First-principles data

Q: What does GFN1-xTB (tight binding) give for TaW7 (I4/mmm)?
A: The C44 is 201.3 GPa, the polycrystalline Poisson's ratio ν (Hill average) is 0.294, the polycrystalline longitudinal elastic wave velocity vl is 5.364 km s⁻¹, the polycrystalline transverse sound velocity is 2.899 km s⁻¹ and the Debye characteristic temperature from elastic data is 377.7 K.

Q: What does HSE06 give for TaRh2Al5 (Cm)?
A: The ΔHf is -0.62 eV atom⁻¹.

Task: estimate the vdW-DF-C09 result for zinc metatitanate (I4/mcm) (remark: doubtful).
Answer: reciprocal of the direction-averaged inverse hole effective mass 0.600 mₑ

Q: What does HSE03 give for Mg2AgO6Br (R3) (lattice parameters set to Mg2AgO6I values)?
A: The calculated E_gap is 0.00 eV.

Q: What does WC give for HfVO4 (P4/nmm)?
A: The density of electronic states g(E) within roughly 0.4 eV on either side of the Fermi level is 0.364 states/eV per atom, the spin polarization around the Fermi energy is 99.44 % and the largest single-site spin moment (m_max) is 1.094 μB.

Task: estimate the MACE-MPA-0 (machine-learned potential) result for URh2Ge2 (I4/mmm) (+0.8% uniaxial strain along [100]).
Answer: volume per atom 17.8 Å³/atom

Task: estimate the r2SCAN result for BAlPSb (Pmm2).
Answer: crystallographic density Dx 4.189 g cm⁻³ and average nearest-neighbour interatomic distance 2.168 Å

Task: estimate the PBEsol result for HfMnC (P-62m) (-2.4% biaxial strain in the (0001) plane).
Answer: volume per atom 10.5 Å³/atom

Q: What does SevenNet-l3i5 (machine-learned potential) give for LaNi2In (R-3m)?
A: The volume per atom is 20.1 Å³/atom.

Task: estimate the PBEsol+DMFT result for Mo3InO9 (P6mm) (+1.2% uniaxial strain along [0001]).
Answer: largest lasting magnetic moment of any d shell in the paramagnetic regime 0.279 μB, max. d-shell μ_inst 1.574 μB and quasiparticle mass enhancement factor m*/mb 1.386

Task: estimate the MACE-MPA-0 (machine-learned potential) result for Gd3Pb7 (Cmmm) (lattice parameters set to Gd3Sn7 values).
Answer: Voigt–Reuss–Hill shear modulus 32.24 GPa, modulus of elasticity (Hill average) 84.47 GPa, polycrystalline Poisson's ratio ν (Hill average) 0.310, polycrystalline longitudinal elastic wave velocity vl 3.126 km s⁻¹, polycrystalline transverse sound velocity 1.640 km s⁻¹ and Debye characteristic temperature from elastic data 182.9 K

Task: estimate the r2SCAN+D3(BJ) result for Ti3Sn (Cmcm) (biaxial ε∥ = -1.5%, (001) plane).
Answer: volume per atom 17.1 Å³/atom

Q: What does WC give for Sr2YO3 (P-3m1) (ordering with P-3m1 symmetry, 17% of pairs unlike) (remark: doubtful: it includes the strain energy of another functional's geometry)?
A: The energy per atom referenced to the P-3m1-ordered phase with 33% unlike pairs is 13.31 meV atom⁻¹.

Task: estimate the PBEsol result for Ba2Pt4CuGe3 (P-4m2).
Answer: volume per atom 20.0 Å³/atom

Task: estimate the PBEsol result for MnRhCoGe (F-43m) (-2% uniaxial strain along [111]).
Answer: density of electronic states g(E) within roughly 0.2 eV on either side of the Fermi level 0.279 states/eV per atom, Fermi velocity averaged over the Fermi surface 5.828 10⁵ m/s, spin polarization around the Fermi energy 83.79 %, largest single-site spin moment (m_max) 3.314 μB, E_MAE (easy axis > 0) -0.019 meV atom⁻¹ and magnetocrystalline anisotropy constant K (K > 0 for an easy axis) -0.245 MJ/m³

Q: What does r2SCAN+D4+SOC give for Cu2CdSiS2Se2 (C2)?
A: The calculated minimum direct band gap is 1.114 eV.